Computed values

In2S5 (Cc) by r²SCAN+rVV10 and r²SCAN → longitudinal e_max 2.62 C/m², largest longitudinal piezoelectric charge coefficient 139 pC/N, largest piezoelectric shear constant d 177 pC/N, magnitude of the hydrostatic piezoelectric strain constant 20.1 pC/N, highest longitudinal piezoelectric coefficient g 196 mV m/N, square of the maximum thickness-mode electromechanical coupling factor 30.9 %
potassium niobate (Amm2), valence-band holes by HSE06 + spin-orbit coupling → thermopower at 900 K for a doping level of 1e+18 cm⁻³ 829 μV/K, thermopower at 900 K for a doping level of 1e+19 cm⁻³ 631 μV/K, thermopower at 900 K for a doping level of 1e+20 cm⁻³ 433 μV/K, thermopower at 900 K for a doping level of 1e+21 cm⁻³ 238 μV/K